crystal; space group; system; method; remark; result
TiN; Fm-3m; step along [011] on the (100) surface, unreconstructed, one layer high, from the vicinal (7 -1 1) surface with terraces 10.4 Å wide, lowest-energy edge termination in PBEsol at midway chemical potentials, whose least coordinated atom is N with 3 neighbours, with 0.5 more N atoms per period than the crystal and its terraces would have; LDA on rescaled PBEsol geometries; such dipoles came out smaller than the few measured ones; step dipole per period along the edge (positive values lower the work function) -0.584 D
reaction SiH* → H* + Si* on Si/Ti-terminated C54-TiSi2(131) (axes a < b < c); -; -; optB88-vdW//rev-vdW-DF2; not checked against measurements; reaction energy with each species adsorbed separately -0.04 eV
pristine α-Al₂O₃(0001); -; "C atom (bonded to 3 H and Si; one of 3 alike) of intact adsorbed SiHMe3, areal coverage of 0.73 per square nanometer"; r2SCAN+rVV10; at best metastable, as a reacted form is lower; "length of the C–H bond 1.09 angstrom; length of the C–Si bond 1.85 angstrom; height along the surface normal, measured from the adsorbate-free slab's topmost heavy atom 3.0 angstrom"
CpH adsorbed on Si-terminated CoSi2(111); -; -; optB88-vdW//rev-vdW-DF2; the same calculation in rev-vdW-DF2 missed its lab check on binding energies; "harmonic free energy of adsorption at 10 Pa and 200 °C 0.48 eV; harmonic free energy of adsorption at 10 Pa and 300 °C 0.78 eV; harmonic free energy of adsorption at 10 Pa and 400 °C 1.06 eV"